First-principles data

amorphous oxide of Ga and Zn in the atomic ratio 1:5, Zn atom (neighbours O at 1.94, 1.97, 2.01 and 2.08 Å; nearest metal Zn at 2.86 Å; 4.21 Å from the defect) at interstitial H (charge 0; as H on metal; nearest metals Zn at 1.7 Å, Zn at 1.8 Å, Zn at 3.0 Å, Zn at 3.2 Å and Zn at 3.3 Å) | HSE06 on r2SCAN geometries (remark: a learned potential made the glass; the isotropic part lacks core polarization; this form is never the stable one in HSE06) | isotropic value of the ⁶⁷Zn hyperfine A tensor: -10.4 MHz | ⁶⁷Zn hyperfine principal value (smallest in magnitude): -8.8 MHz | principal value of A(⁶⁷Zn) with the second-largest magnitude: -10.8 MHz | largest-magnitude principal component of the zinc-67 hyperfine interaction: -11.6 MHz
a-InGaZnO4 (cooling rate 270 K/ps), Zn atom (neighbours O at 1.92, 1.97 and 2.02 Å; nearest metal Zn at 2.79 Å; 2.13 Å from the defect) at an O vacancy (charge +1; the missing O was bonded to 1 In, 1 Ga and 2 Zn; nearest metals Ga at 1.8 Å, Zn at 2.1 Å, In at 2.3 Å, Zn at 2.7 Å and Ga at 3.5 Å) | LAK on r2SCAN geometries (remark: not checked against measurements; a learned potential made the glass; it may ionize in a larger cell; the isotropic part lacks core polarization; this form is never the stable one in HSE06) | isotropic value of the ⁶⁷Zn hyperfine A tensor: 127 MHz | ⁶⁷Zn hyperfine principal value (smallest in magnitude): 119 MHz | principal value of A(⁶⁷Zn) with the second-largest magnitude: 121 MHz | largest-magnitude principal component of the zinc-67 hyperfine interaction: 140 MHz
amorphous phase of In-Ga-Zn-O with 1:1:4 cation stoichiometry, Zn atom (neighbours O at 1.92, 1.94 and 2.03 Å; nearest metal Zn at 2.84 Å; 1.9 Å from the defect) at an O vacancy (charge +1; the missing O was bonded to 4 Zn; nearest metals Zn at 1.9 Å, Zn at 2.1 Å, Zn at 2.3 Å, Zn at 3.1 Å and In at 3.5 Å) | r2SCAN (remark: not checked against measurements; a learned potential made the glass; the isotropic part lacks core polarization; this form is never the stable one in HSE06) | isotropic value of the ⁶⁷Zn hyperfine A tensor: 166 MHz | ⁶⁷Zn hyperfine principal value (smallest in magnitude): 156 MHz | principal value of A(⁶⁷Zn) with the second-largest magnitude: 161 MHz | largest-magnitude principal component of the zinc-67 hyperfine interaction: 180 MHz
amorphous oxide of Ga and Zn in the atomic ratio 1:2, Zn atom (neighbours O at 1.90, 1.94 and 2.11 Å; nearest metal Ga at 2.61 Å; 5.11 Å from the defect) at an O vacancy holding one H (charge 0; as H on metal; the missing O was bonded to 1 Ga and 2 Zn; nearest metals Zn at 1.4 Å, Zn at 2.0 Å, Ga at 2.6 Å, Ga at 3.2 Å and Zn at 3.5 Å) | HSE06 on r2SCAN geometries (remark: not checked against measurements; a learned potential made the glass; the isotropic part lacks core polarization; this form is never the stable one in HSE06) | isotropic value of the ⁶⁷Zn hyperfine A tensor: 231 MHz | ⁶⁷Zn hyperfine principal value (smallest in magnitude): 216 MHz | principal value of A(⁶⁷Zn) with the second-largest magnitude: 222 MHz | largest-magnitude principal component of the zinc-67 hyperfine interaction: 255 MHz